First-principles data

Ca₂Os₂Ge₂C (No. 12) was studied in r2SCAN meta-GGA, where its enthalpy of formation equals -0.48 eV per atom. Within HSE06 hybrid DFT, Rb(NH3)2Te (C2/c) is found to have a theoretical Eg^SOC of 0.00 eV.